First-principles data

Within PBEsol+DMFT, Rh replacing Pt (next to 4 Cu and 8 Pt) in Pt6CuSb (P4/mmm, no. 123) (1-in-24 replacement) is found to have a largest lasting moment of a d shell in the paramagnet of 0.226 μB and a largest instantaneous moment of a d shell of 1.261 μB. Within LDA, ZrS2I2 (P-1, no. 2) is found to have a hole mass (harmonic mean over directions) of 1.524 m_e. Within WC, the (10-10) SrSn2Se3 surface (P-3m1, no. 164) (3.7-Å-thick slab) is found to have an ionization potential of 4.64 eV. NiTaO4 (I4_1md, no. 109) was studied in GGA-PBEsol, where its lattice constant a equals 6.561 Å and its lattice constant c equals 5.833 Å. Within r²SCAN, Ta substituting for V in VMo2S4 (P-1) (1 in 4) is found to have a spin polarisation near the Fermi level of -8.78 %, a net spin moment of the cell of 0.758 μB and a largest spin moment on one atom of 2.100 μB. Within r²SCAN, the (11-20) Ru3RhCo3 surface (R3m, no. 160) (3.9-Å-thick slab) (remark: doubtful) is found to have a surface energy of 2.62 J/m2. Within r²SCAN, InGa3Al2AsSb5 (P1, no. 1) is found to have a formation energy of -0.26 eV/atom. Within r2SCAN+rVV10, MnCoNi2 (P4/mmm, no. 123) is found to have a density of states within about 0.4 eV of the Fermi level of 0.607 states/eV per atom, a spin polarisation near the Fermi level of -44.06 % and a largest spin moment on one atom of 3.612 μB.